Calculated properties

LAK gives Fe₃Al [Fm3̄m] ((111) plane strained biaxially by +3.6%, remaining dimensions unchanged) a net magnetization of 2.07 μB per atom. Experimentally, unstrained Fe3Al (Fm-3m) has a saturation moment per atom of 1.3 μB.

r²SCAN predicts that Rb₆H₄IBr [C2/m] (lattice parameters set to Cs₆H₄IBr values) has an average nearest-neighbour interatomic distance of 3.275 angstrom and an average Rb-site bond length (6 nearest neighbors) of 3.407 angstrom.

r²SCAN predicts that MnPtNi4 [Cmmm] (+0.75% uniaxial strain along [100]) has an atomic volume of 11.9 A^3/atom.

PET-MAD-S 1.6 (machine-learned potential) predicts that Pb₅SnS₆ [C2/m] has a highest Gamma-point phonon wavenumber of the calculated cell of 236.8 cm^-1.